formula & space group & system & theory & remark & defect formation energy [eV] \\
\hline
triclinic ordered W0.75Mo0.25S0.75Te1.25 & P1, No. 1 & neutral V_W defect (site 1 of 3), 24-atom cell, chemical potentials of the pure elements & rev-vdW-DF2 & doubtful: it includes the strain energy of another functional's geometry & 2.42 \\
trigonal GaAl5P4As2 & P3m1, No. 156 & neutral Al_As defect (next to 4 Al), 36-atom cell, chemical potentials of the pure elements & r2SCAN+D4 & doubtful: it includes the strain energy of another functional's geometry & 4.27 \\
cubic GdFe2 & Fd-3m, No. 227 & neutral Fe_Gd defect, 24-atom supercell, Fe-rich conditions & r2SCAN & doubtful: it includes the strain energy of another functional's geometry & 0.16 \\
tetragonal CaBi & P4/mmm, No. 123 & neutral C_i defect, 32-atom supercell, Bi-rich conditions & PET-OMat-S (machine-learned potential) & - & 2.62 \\
hexagonal NbMo3C2N2 & P-6m2, No. 187 & neutral C_N defect, 32-atom cell, chemical potentials of the pure elements & LDA & doubtful: it includes the strain energy of another functional's geometry & 2.05 \\
trigonal TaNb4VC3 & P3m1, No. 156 & neutral Ta_i defect, 36-atom cell, chemical potentials of the pure elements & TM & doubtful: it includes the strain energy of another functional's geometry & 7.39 \\
rhombohedral Sc4Pt2PdAg & R-3m, No. 166 & neutral V_Ag defect, 32-atom cell, chemical potentials of the pure elements & BEEF-vdW & doubtful: it includes the strain energy of another functional's geometry & 0.47 \\
triclinic Si7Ge3Sn4 & P1, No. 1 & neutral Sn_Ge defect (next to 4 Sn), 28-atom cell, chemical potentials of the pure elements & HSE06 & doubtful: it includes the strain energy of another functional's geometry & 0.36 \\
rhombohedral TiW & R3, No. 146 & neutral V_Ti defect (12-fold site), 32-atom supercell, W-rich conditions & PBEsol & - & 2.83 \\
orthorhombic Fe2Pt3 & Fdd2, No. 43 & neutral V_Pt defect (site 1 of 2), 30-atom supercell, Pt-rich conditions & PBEsol & - & 1.59 \\
monoclinic ordered Sn0.5Ge0.5 & Cm, No. 8 & neutral V_Ge defect (next to 2 Ge and 2 Sn), 36-atom supercell, Sn-rich conditions & r2SCAN+SOC & doubtful: it includes the strain energy of another functional's geometry & 1.75 \\
tetragonal K3ZnF6 & I4/m, No. 87 & neutral F_i defect, 30-atom cell, chemical potentials of the pure elements & LDA & doubtful: it includes the strain energy of another functional's geometry & -0.54 \\
orthorhombic Hf3TaC2N2 & Cmmm, No. 65 & neutral V_Hf defect (next to 2 C and 4 N), 32-atom cell, chemical potentials of the pure elements & PET-OMAD-S (machine-learned potential) & - & 3.66 \\
trigonal Zr8Ga4CN3 & P-3m1, No. 164 & neutral V_N defect (site 1 of 2), 48-atom cell, chemical potentials of the pure elements & PET-OMAD-S (machine-learned potential) & - & 4.57 \\
rhombohedral MnTiF6 & R-3, No. 148 & neutral V_Ti defect, 32-atom cell, chemical potentials of the pure elements & PBEsol & - & 9.94 \\
trigonal Zr2Ta2AlC3 & P3m1, No. 156 & neutral V_Al defect (next to 6 Al and 6 Zr), 48-atom cell, chemical potentials of the pure elements & r2SCAN & - & 3.18 \\
Hf4Zr2C3N3 & Pmm2 & neutral N vacancy (site 2 of 3), 24-atom cell, from the pure elements & PET-MAD-S 1.6 (machine-learned potential) & - & 3.63 \\
tetragonal ordered Ba0.5Sr0.25Ca0.25 & P4mm, No. 99 & neutral Ba_i defect, 32-atom cell, chemical potentials of the pure elements & SCAN+rVV10 & doubtful: it includes the strain energy of another functional's geometry & 1.42 \\
In3AlSb4 & Amm2 & neutral In vacancy (site 2 of 2), 32-atom cell, from the pure elements & r2SCAN+D3(BJ)-ATM & doubtful & 2.77 \\
tetragonal LaV2Si2C & P4/mmm, No. 123 & neutral v_C defect, 24-atom cell, chemical potentials of the pure elements & MACE-MPA-0 (machine-learned potential) & - & 1.53 \\
monoclinic ordered LuTa0.5Nb0.5O4 & P2, No. 3 & neutral V_Lu defect (site 2 of 2), 24-atom cell, chemical potentials of the pure elements & SevenNet-0 (machine-learned potential) & - & 14.16 \\
cubic ScNbCo4 & F-43m, No. 216 & neutral O_i defect, 24-atom cell, chemical potentials of the pure elements & HSE06 & doubtful: it includes the strain energy of another functional's geometry & -2.25 \\
monoclinic Pt11Al5 & P2/m, No. 10 & neutral V_Pt defect (site 5 of 7), 32-atom supercell, Pt-rich conditions & r2SCAN+SOC & doubtful: it includes the strain energy of another functional's geometry & 1.79 \\
HgZn4S5 & I-4 & neutral Zn interstitial, 40-atom cell, from the pure elements & PBEsol+D3(BJ) & doubtful: it includes the strain energy of another functional's geometry & 2.18 \\